Crystal & Case & Functional & Remark & Arrhenius activation energy of desorption of the gaseous product (250 °C) [eV] & Log10 of the rate constant of desorption of the gaseous product in s⁻¹ (250 °C) \\
\hline
a-SiO2 (4.1 OH/nm²) & reaction O-H* + HfI4 → O-HfI3* + HI at a full inhibitor layer of acetic acid (bound by AcOH + OH* → C2H3O2* + H2O; 3.4 per nm²), 1.45 nm² slab cell, gas phase at 10 Pa & transition-state theory on optB88-vdW//r²SCAN+rVV10 & not checked against measurements; one patch of a glass that a learned potential made; the slab has a lower form; with estimated vibrations & 0.44 & 10.9 \\